First-principles data

Q: What does TASK give for a Si dangling bond with three N back-bonds plus an added Br atom near the interface between SiO2 and Si3N4 (a-Si3N4 side of interface 1, d = 6.8 Å) (remark: one site in one model; shallow levels aren't counted; a lower structure may be missing; the passivant doesn't stay bonded at the defect; the defect moves or rebonds away from this site; a nearby site is lower; a lower state of another sort isn't counted; its rebonding leaves an atom further out short of a bond)?
A: The preferred charge state for a Fermi level at the valence band top of amorphous Si3N4 is 2 e and the equilibrium charge state at E_F = E_C in a-Si3N4 is 0.00 e.